Simulation summary

When YMg2Ni in Cmcm is calculated with r2SCAN, the L* is 84, the a* (CIELAB colour) is -1, the color parameter b* is -3 and the C* (CIELAB color) is 4.
When Hf2Ti3TaN6 in C2/m is calculated with r2SCAN, the L* is 91, the a* (CIELAB colour) is -2, the color parameter b* is 20 and the C* (CIELAB color) is 21.
We ran r2SCAN on Sc₆PdGe₂ in P6̄2m and found that its L* is 71, its a* (CIELAB colour) is -2, its color parameter b* is -2 and its C* (CIELAB color) is 3.
We ran r2SCAN on Mg₃Sb in I4/mmm and found that its L* is 83, its a* (CIELAB colour) is 0.00, its color parameter b* is 2 and its C* (CIELAB color) is 2.
We ran r²SCAN+rVV10 on BaAu₄As₂ in C2/m and found that its L* is 76, its a* (CIELAB colour) is -4, its color parameter b* is 2 and its C* (CIELAB color) is 4.
When Ni₅Al in Cmmm is calculated with r2SCAN, the L* is 85, the a* (CIELAB colour) is 0.00, the color parameter b* is 2 and the C* (CIELAB color) is 2.
When YV2B6 in P6/mmm is calculated with r2SCAN, the L* is 76, the a* (CIELAB colour) is 0.00, the color parameter b* is 2 and the C* (CIELAB color) is 2.
We ran r2SCAN on Hf₂TiZn₅ in I4/mmm and found that its L* is 78, its a* (CIELAB colour) is 3, its color parameter b* is 2 and its C* (CIELAB color) is 4.
When Li₄Sm₃Ge₄ in Immm is calculated with r2SCAN, the L* is 73, the a* (CIELAB colour) is 2, the color parameter b* is 0.00 and the C* (CIELAB color) is 2.
When Mg3Ga3Al in C2/m is calculated with r2SCAN, the L* is 86, the a* (CIELAB colour) is -3, the color parameter b* is -5 and the C* (CIELAB color) is 6.
We ran r2SCAN on Mg₂RhZn₆ in P4₂/mnm and found that its L* is 85, its a* (CIELAB colour) is 2, its color parameter b* is 4 and its C* (CIELAB color) is 5.
When AgGa6Al in P-1 is calculated with r2SCAN, the L* is 92, the a* (CIELAB colour) is 0.00, the color parameter b* is 0.00 and the C* (CIELAB color) is 0.00.
When Pr₂Pt₂In in P4/mbm is calculated with r2SCAN, the L* is 75, the a* (CIELAB colour) is 3, the color parameter b* is 1 and the C* (CIELAB color) is 3.
We ran r2SCAN on Ca₂NiGa₃ in Cm and found that its L* is 80, its a* (CIELAB colour) is -1, its color parameter b* is 2 and its C* (CIELAB color) is 3.
We ran r2SCAN on La₂Pt₄SbAs₃ in P4̄m2 and found that its L* is 74, its a* (CIELAB colour) is 1, its color parameter b* is 2 and its C* (CIELAB color) is 2.
When Ti₂CTe₂ in P3̄m1 is calculated with r²SCAN+rVV10, the L* is 73, the a* (CIELAB colour) is -3, the color parameter b* is 0.00 and the C* (CIELAB color) is 3.